Calculated properties

amorphous SiO<sub>2</sub> dried to 1.4 free OH per nm², with strained Si atoms exposed, reaction MoOCl4 → MoOCl4* (with its Mo=O added across a bond of the surface's Si, which opens), A = 1.45 nm², P = 10 Pa by transition-state theory on rev-vdW-DF2//r2SCAN+rVV10 (remark: this method missed its lab check on sticking probabilities; one patch of a glass that a learned potential made; the product can fall back, so it assumes a further step that takes 1 s; the slab has a lower form; with estimated vibrations) => log10 of the net rate per site in s⁻¹, ignoring competing reactions (150 °C) 1.2, log10 of the net rate per site in s⁻¹, ignoring competing reactions (250 °C) -1.3, log10 of the net rate per site in s⁻¹, ignoring competing reactions (350 °C) -3.3, log10 of the net rate per site in s⁻¹, ignoring competing reactions (450 °C) -4.7
clean C54-TiSi<sub>2</sub>(001) surface, reaction Ru(chd)(CO)3 → C9H7O3Ru* + H* (by C-H scission; Ru(chd)(CO)3 = tricarbonyl(1,3-cyclohexadiene)ruthenium), A = 1.57 nm², P = 10 Pa by transition-state theory on rev-vdW-DF2//r2SCAN+rVV10 (remark: this method missed its lab check on sticking probabilities; includes a rearrangement of the surface; the adsorbed molecule has a nearly broken bond; the slab has a lower form; with estimated vibrations) => Arrhenius activation energy of the reaction from the adsorbed state (250 °C) 0.75 eV, log10 of the rate constant of the reaction from the adsorbed state in s⁻¹ (250 °C) 5.7
gas-phase dissociative ionization e⁻ + OsMe4 → OsMe3⁺ + CH3 + 2 e⁻ by ωB97M-V//ωB97X-D3(BJ) (remark: not checked against measurements) => thermochemical threshold energy at 0 K 10.06 eV
α-aluminum(III) oxide (space group #167), substitutional As on the Al site, charge +1, spin 1/2, about C3 symmetry, nucleus: Al with 6 O at 1.83 to 1.98 Å, 3.53 Å from the atom with the most spin, mean of 3 alike by DD-PBE0 on HSE06 geometries (remark: this charge is never the stable one; the isotropic part lacks core polarization) => isotropic ²⁷Al hyperfine coupling a 0.98 MHz, axial ²⁷Al hyperfine coupling b (A∥ = a + 2b) 0.77 MHz
clean platinum (111) surface, tetrakis(dimethylamido)hafnium adsorbed on a full inhibitor layer of aniline (bound by aniline → aniline*; 1.8 per nm²), A = 1.67 nm², P = 10 Pa by transition-state theory on rev-vdW-DF2//r2SCAN+rVV10 (remark: not checked against measurements; with estimated vibrations) => log10 of the equilibrium fractional coverage by the intact molecule, ignoring reactions (250 °C) -9.1
initially bare monoclinic ZrO<sub>2</sub> (-111) surface at a HCl coverage of 5.3 nm⁻², removal of one surface atom as ZrCl4(g), 1.33 nm² supercell by r2SCAN+rVV10 (remark: not checked against measurements; a rebuilt layer, which a real surface needn't reach; an upper bound) => removal energy (at the easiest site found, with any ligands taken from the surface) 6.34 eV
the reaction Al(Me-amd)(C2H5)* → Al(C2H5)* + Me-amd* on Al/Sc-terminated Al3Sc(111), Me-amd: N,N'-dimethylacetamidinate by optB88-vdW//rev-vdW-DF2 (remark: the same calculation in rev-vdW-DF2 missed its lab check; DFT didn't follow the whole path) => activation barrier from the adsorbed reactant 0.35 eV
amorphous InGaZnO4 (cooled at 270 K/ps), O atom (bonded to 1 In, 2 Ga and 1 Zn; 3.96 Å from the defect) at interstitial H (charge +1; as a hydroxyl; nearest metals Ga at 2.4 Å, In at 2.6 Å, In at 2.8 Å, Zn at 2.9 Å and Ga at 3.1 Å) by LAK on r2SCAN geometries (remark: such values missed their lab check; a learned potential made the glass) => quadrupole coupling C_Q of ¹⁷O -2.89 MHz
gas-phase dissociative electron attachment e⁻ + InMe(nPr) → InMe + nPr⁻ by CCSD(T)//ωB97X-D3(BJ) (remark: not checked against measurements) => thermochemical threshold energy at 0 K 0.92 eV
the reaction CH3CH2OH* + F* → CH3CH2O* + HF* on Mo(110) by RPBE//rev-vdW-DF2 (remark: a lower minimum lies just before the saddle) => activation barrier from the separately adsorbed reactants 0.43 eV
titanium diboride (space group #191), Mo diffusion via vacancies, replacing titanium, with a titanium-site vacancy as its partner by optB86b-vdW on r2SCAN geometries (remark: not checked against measurements; activation energies built on it missed their lab check) => migration barrier (within the (001) plane) 7.19 eV, upper bound on the migration barrier (in all three dimensions) 9.56 eV, top of the highest hop in which the guest moves (above the lowest guest-vacancy pair) 7.19 eV
a free-standing (110) film of 6 cation layers cut from tetragonal (P42/nmc) HfO2, indexed on a 3.6 × 3.6 × 5.2 Å cell, at -1.5% biaxial strain, bare by HSE06 on r2SCAN+rVV10 geometries (remark: not checked against measurements; it may have no barrier to the lower form; only metastable; the k-mesh can miss a band edge) => electron affinity (from the bulk band edge, mean of both faces) 2.98 eV
a-SiC:H with 42 at.% H (modeled as Si<sub>40</sub>C<sub>44</sub>H<sub>60</sub>), reaction Si-Si + NH3 → Si-NH2 + H-Si of one molecule with one Si-Si bond, at one 2.39 Å bond picked for a low product, with the attacked Si bonded to 1 H, 2 C and 1 Si, and the leaving Si to 2 C and 2 Si at angles of 95°, 115° and 130° to the bond by transition-state theory on r2SCAN+rVV10 (remark: not checked against measurements; the glass is a bond-switching model; other bonds change too; no tunnelling or back reaction) => log10 of the prefactor in s⁻¹ (including the zero-point term, 900 °C) 13.3
bare Cu(111), reaction Hf(NMe2)4 → C8H23HfN4* + H* (by C-H scission; Hf(NMe2)4 = tetrakis(dimethylamido)hafnium) at a full inhibitor layer of methanethiol (bound by MeSH → CH3S* + ½ H2; 6.1 per nm²), 1.48 nm² cell by optB88-vdW//r2SCAN+rVV10 (remark: not checked against measurements; other bonds change too; the inhibitors move aside, over an unknown barrier) => reaction energy (from the separated reactants to the adsorbed products) 0.10 eV
amorphous phase of In-Ga-Zn-O with 4:2:3 cation stoichiometry, Zn atom (bonded to 4 O; 3.22 Å from the defect) at an O vacancy holding one H (charge +1; as H on metal; the missing O was bonded to 3 In and 1 Zn; nearest metals In at 2.1 Å, In at 2.3 Å, Zn at 2.3 Å, In at 2.4 Å and Zn at 3.2 Å) by HSE06 on r2SCAN geometries (remark: such values missed their lab check; a learned potential made the glass) => quadrupole coupling C_Q of ⁶⁷Zn 14.8 MHz
gas-phase dissociative electron attachment e⁻ + Ir(C5Me5)(cod) → Ir(cod)⁻ + C5Me5, cod: 1,5-cyclooctadiene by B2GP-PLYP-D3(BJ)//ωB97X-D3(BJ) (remark: not checked against measurements) => thermochemical threshold energy at 0 K 5.03 eV
Mn atom loss on electron ionization of gas-phase Mn(OAc) (giving rearranged OAc⁺ + 2e⁻) by CCSD(T)//ωB97X-D3(BJ) (remark: not checked against measurements) => thermochemical threshold energy at 0 K 11.48 eV
gas-phase dissociative ionization e⁻ + AuMe(PMe3) → Au(PMe3) + CH3⁺ + 2 e⁻ by PBE0-D3(BJ)//ωB97X-D3(BJ) (remark: not checked against measurements) => thermochemical threshold energy at 0 K 13.18 eV
dissociative electron ionisation of an isolated CHF<sub>2</sub>CH<sub>2</sub> molecule giving neutral CHF<sub>2</sub>CH, H⁺ and 2 outgoing electrons, parent molecule: 2,2-difluoroethyl radical by CCSD(T)//ωB97X-D3(BJ) (remark: not checked against measurements) => thermochemical threshold energy at 0 K 18.32 eV
CH<sub>3</sub>CH(CH<sub>2</sub>)OH adsorbate on Ni(111) by RPBE//rev-vdW-DF2 (remark: the same calculation in rev-vdW-DF2 missed its lab check) => formation energy (against CH4(g), H2O(g) and H2(g)) 3.52 eV
the gas-phase dissociative ionization e⁻ + Cu(O2CH)2 → Cu(O2CH)⁺ + O2CH + 2 e⁻ by ωB97M-V//ωB97X-D3(BJ) (remark: not checked against measurements) => thermochemical threshold energy at 0 K 12.53 eV
Ir(111) with adsorbed cyclo-C(CHC)CHCHCHCH by rev-vdW-DF2 => net Bader charge on the adsorbate -0.45 e, work function change on adsorption (one adsorbate per 1.03 nm²) -1.18 eV, highest harmonic wavenumber of the adsorbate 3105 cm-1
reaction B(O)H(g) → BO(g) + H(g) by r2SCAN-D4//ωB97X-D3(BJ) (remark: not checked against measurements) => bond dissociation energy at 0 K 4.56 eV
the Σ9 (111)/(-1-15)[1-10] asymmetric tilt grain boundary in fcc Al by PBEsol + Landauer transport (remark: the same calculation in r2SCAN missed its lab check) => specific resistance 0.288 fΩ m², mean electron reflection probability (incident from the (111) grain) 28.7 %, mean electron reflection probability (incident from the (-1-15) grain) 31.7 %, Landauer conductance per area 1.047 ×10¹⁵ S/m²